Simulation summary

| Formula | Space group | Theory | Electron effective mass [m_e] |
|---|---|---|---|
| C4H4N6S2 | C2/c | r2SCAN+rVV10 | 10.00 |
| BaCrF₇Mg | P2₁/c, no. 14 | r2SCAN+U | 19.00 |
| 2H-CuGaO₂ | P6₃/mmc, no. 194 | DFT-r2SCAN | 0.50 |
| AgKNaSb | P2₁/m, no. 11 | r2SCAN+rVV10 | 0.33 |
| Cr₃Na₃O₈Ti | R3̄m, no. 166 | r2SCAN+U | 5.30 |
| KNbO3 | P4mm | DFT-r2SCAN | 0.46 |
| O₈PbRb₂Zr₃ | R3m, no. 160 | DFT-r2SCAN | 2.60 |
| BO₃Sb | C2/c, no. 15 | r2SCAN+rVV10 | 2.00 |
| Al₃C₃Tm | P6₃/mmc, no. 194 | DFT-r2SCAN | 0.32 |
| beta-Li₂O₃Sn | - | DFT-r2SCAN | 0.46 |
| F₉HgLi₂Rb₃ | P3̄m1, no. 164 | DFT-r2SCAN | 4.30 |
| BiBrPbS₂ | P2₁/m, no. 11 | r2SCAN+rVV10 | 0.35 |
| NASICON-type AgO₁₂P₃Ti₂ | - | DFT-r2SCAN | 15.00 |
| F₄MnV | P2₁/c, no. 14 | r2SCAN+U | 0.58 |
| Li4PdGeO6 | C2 | DFT-r2SCAN | 3.80 |
| Cs₂H₂Pd | I4/mmm, no. 139 | r2SCAN+rVV10 | 0.40 |